Task: estimate the r2SCAN result for zirconium monogermanide (ZrGe) (space group No. 63).
Answer: ρ 7.247 g/cm^3, average nearest-neighbour interatomic distance 2.684 Å, lattice parameter a 3.829 Å, b lattice parameter 10.14 Å, c-axis lattice parameter 3.868 Å and shortest distance between zirconium and a neighbouring atom 2.735 Å

Q: What does r2SCAN give for Na2SiN2 (space group No. 12)?
A: The ρ is 2.188 g/cm^3, the average nearest-neighbour interatomic distance is 1.928 Å, the lattice parameter a is 5.045 Å, the b lattice parameter is 5.046 Å, the c-axis lattice parameter is 6.585 Å and the conventional-cell β is 112.5 deg.

Q: What does PBEsol give for ZnLaAg2 (space group No. 166)?
A: The ρ is 7.995 g/cm^3, the average nearest-neighbour interatomic distance is 2.802 Å, the lattice parameter a is 4.570 Å, the c-axis lattice parameter is 14.47 Å and the average Zn-site bond length (6 nearest neighbors) is 2.716 Å.

Q: What does r2SCAN give for Ta3Mo (space group Cmcm)?
A: The ρ is 15.28 g/cm^3, the average nearest-neighbour interatomic distance is 2.800 Å, the lattice parameter a is 6.545 Å, the b lattice parameter is 9.200 Å, the c-axis lattice parameter is 4.612 Å and the average first-shell bond length around the Ta site is 2.913 Å.